DFT results

| Compound | Space group | System | Functional | Remark | Result |
|---|---|---|---|---|---|
| amorphous In-Ga-Zn oxide (In:Ga:Zn = 3:1:2) | - | Ga atom (bonded to 5 O; 2.44 Å from the defect) at interstitial H (charge -1; as a hydroxyl; nearest metals Ga at 2.4 Å, Ga at 2.5 Å, In at 2.6 Å, In at 2.7 Å and Zn at 3.2 Å) | r²SCAN | not checked against measurements; a learned potential made the glass; it may ionize in a larger cell; metals trap two of the electrons, and in HSE06 such forms are almost never as stable as charge +1; without the cell's charged background, about 0.2 eV higher per unit of positive charge; with the core hole its sign may differ | initial-state Ga 1s binding-energy shift (relative to its element's mean in the defect-free film) -0.15 eV; initial-state Ga 1s binding-energy shift (relative to the same atom without the defect) 0.07 eV |
| adsorbed SiCl$_{4}$ on tetragonal MoSi$_{2}$(112) (Si termination, 19.4 Mo/nm² preadsorbed) | - | 1.24 nm² cell | rev-vdW-DF2 | this method missed its lab check on clean surfaces; an adsorbed state may be short-lived; it may split as it lands | adsorption energy (negative if bound) -1.03 eV |
| ferroelectric orthorhombic HfO$_{2}$ | - | lanthanum–magnesium defect pair (La$_{\mathrm{Hf}}$–Mg$_{\mathrm{Hf}}$), charge 0, spin 1/2, about C1 symmetry, nucleus: O with 2 Hf at 2.03 Å and 1 La at 2.37 Å, 2.54 Å from the atom with the most spin | DD-PBE0 on HSE06 geometries | the electron may be partly the host's own | isotropic ¹⁷O hyperfine coupling a -12.8 MHz; axial ¹⁷O hyperfine coupling b (A∥ = a + 2b) -14.8 MHz; net spin on the atom (in its Voronoi cell) 0.086 electrons |
| amorphous InGaZnO_x (In/Ga/Zn molar ratio 4/1/1) | - | In atom (neighbours O at 2.13, 2.14, 2.14, 2.17 and 2.21 Å; nearest metal In at 3.00 Å; 2.62 Å from the defect) at an O vacancy holding one H (charge 0; as H on metal; the missing O was bonded to 3 In; nearest metals Ga at 2.0 Å, In at 2.3 Å, In at 2.3 Å, In at 2.6 Å and In at 3.7 Å) | r²SCAN | not checked against measurements; a learned potential made the glass; the structure isn't a minimum in HSE06; it may ionize in a larger cell; this method's Ga and In couplings were 30 to 70% too small in two measured radicals; the isotropic part lacks core polarization; this form is never the stable one in HSE06 | isotropic ¹¹⁵In hyperfine coupling 112 MHz; principal ¹¹⁵In hyperfine value (smallest in size) 102 MHz; principal ¹¹⁵In hyperfine value (middle in size) 102 MHz; principal ¹¹⁵In hyperfine value (largest in size) 131 MHz |
| Mg$_{3}$CdTe$_{4}$ | P$\bar{4}$3m, no. 215 | molybdenum interstitial, an ordered alloy | r2SCAN+rVV10 | the spin is unsure; a lower state may be missing | local moment on the Mo atom (charge +1, in its PAW sphere) 3.62 μB; local moment on the Mo atom (charge 0, in its PAW sphere) 3.15 μB |
| non-crystalline Si$_{3}$N$_{4}$ with surface concentrations [NH$_{2}$] = 4.3 nm⁻² and [NH] = 4.3 nm⁻² | - | etch step (*N)3SiF + HF(g) + H2O(g) → (*N)2SiF2 + *NH + H2O(g) (HF breaking the Si-N back bond, with H2O as the proton's relay), at the Si that starts bonded to F at 1.61, N at 1.74, N at 1.74 and N at 1.75 Å, whose 1.74 Å bond breaks, 1.16 nm² cell | transition-state theory on HSE06-D3(BJ)//r2SCAN+rVV10 with a ωB97M-V cluster correction | r2SCAN+rVV10 missed its lab check on barriers; a higher saddle may lie on the way; a lower path may exist; its edge-sharing tetrahedra may be unusually reactive; one patch of a glass that a learned potential made; one site of one small amorphous model; the surface is metastable, as it has a lower form | log10 of the rate constant of crossing the barrier in s⁻¹ (from the adsorbed state, 25 °C) -24.7; log10 of the rate constant of crossing the barrier in s⁻¹ (from the adsorbed state, 250 °C) -8.2; log10 of the rate constant of crossing the barrier in s⁻¹ (from the adsorbed state, 600 °C) 0.6 |
| hydroxylated (101) face of α-cristobalite SiO$_{2}$ with 4.9 OH nm⁻² present as single silanols | - | band of the O-H stretch of hydrogen-bonded OH bonded to Si (one mode per cell) at the reacting site after the step O-SiMe3* + ZrCl4 → O-ZrCl3* + SiMe3Cl (earlier: SiMe3(NMe2) binds at O-H and loses NMe2 as HNMe2), 1.6 nm² cell | rev-vdW-DF2 | such values missed their lab check in r2SCAN+rVV10; the product may have lower forms | harmonic wavenumber 3475 cm-1 |
| the aqueous cleavage of the Ge-Ge bond of GeH2(OH)-GeH3 (a cluster model of germanium) by HF with H3O⁺ | - | 3 further explicit waters, etchant at 1 mol/L, its parts already together, direct path with no adduct | ωB97M-V/SMD//B3LYP-D4 | this method missed its lab check; ωB97M-V's barriers for Ge and SiGe are far above those from measured etch rates | Gibbs energy barrier at 25 °C (largest rise from the reactants or any minimum reached first) 153.9 kJ/mol; log10 of the Eyring rate per bond in s⁻¹ (25 °C, 1 mol/L of preassociated etchant) -14.2 |
| HfZrO$_{4}$ | Pc, no. 7 | magnesium–tungsten defect pair (Mg$_{\mathrm{Hf}}$–W$_{\mathrm{Hf}}$), polar orthorhombic phase, Hf and Zr in alternate (001) planes, charge +1, spin 1/2, about C1 symmetry, nucleus: O with 2 Hf at 2.02 to 2.20 Å and 1 Zr at 2.16 Å, 2.64 Å from the atom with the most spin | r2SCAN on HSE06 geometries | in a test radical the isotropic part was over 25% off the all-electron value | isotropic ¹⁷O hyperfine coupling a -13.4 MHz; axial ¹⁷O hyperfine coupling b (A∥ = a + 2b) -12.3 MHz |
| amorphous indium-zinc oxide (1:1 In:Zn) | - | In atom (bonded to 4 O at 2.06 to 2.11 Å), defect-free, quenched sample 6 | HSE06 on r2SCAN geometries | such values missed their lab check, which had only other elements; a learned potential made the glass | quadrupole coupling C_Q of ¹¹⁵In 372 MHz |
| Ti on the Co site at the CSL interface between Si-terminated CoSi$_{2}$(111) and Si-terminated 3C-SiC(111) | - | one solute atom per 1.10 nm², matched at 9:13 surface cells, rotated by 13.9°, SiC strained by 1.5% and 1.5% | r²SCAN | not checked against measurements; an idealized interface, with no sites tried inside the SiC; may depend strongly on the coverage; includes a transfer of charge that parted faces wouldn't have | free-surface segregation energy from its most stable form, off the lattice sites beside an empty Co site, in bulk CoSi2 (negative if bound) (solute on the SiC fracture surface) 0.07 eV |
| clean (001) face of TiSi$_{2}$ in the C54 structure | - | surface Ti atom (bonded to 7 Si, and to N of the adsorbate; 0.1 Å above the adsorbate-free surface's top heavy atom) beside reacted Ti(NEtMe)4 (split into C9H24N3Ti (on Si and Ti) and C3H8N (on Ti)), coverage 0.64 per nm² | PBEsol ΔSCF on r2SCAN+rVV10 geometries | its lab check passed, but had no case like this; the thin slab distorts; the surface is metastable, as it has a lower form; its calibration, in a metal, may not carry over; other products may be lower | core-level Ti 2p3/2 binding energy (from the Fermi level, calibrated to one measured line) 453.90 eV |